crystal	space group	functional	remark	magnetic moment [μB per atom]
La3GaO6	Cmc21	r2SCAN meta-GGA	-	0.00
CaSeO3	P21/c	r²SCAN+rVV10	-	0.00
Zr3Ni4Si4	Immm	r2SCAN meta-GGA	-	0.00
Ca7Sc16VSe32	C2/m	HSEsol	the magnetic order is undecided	0.05
Ca2Ta2O7	P21	r2SCAN meta-GGA	-	0.00
Co2Ga3	P-3m1	r2SCAN meta-GGA	the magnetic order is undecided	0.27
NaInSnSe4	I-4	r²SCAN+rVV10	-	0.00
Y2PdGe	Fm-3m	r²SCAN+rVV10	-	0.00
Ca2Pt2Zn	Immm	r2SCAN meta-GGA	-	0.00
WZn3	Pm-3m	r2SCAN meta-GGA	-	0.00
TaTe4	P4/ncc	r2SCAN meta-GGA	-	0.00
Pb8ScIn15O40	Cm	r2SCAN meta-GGA	-	0.00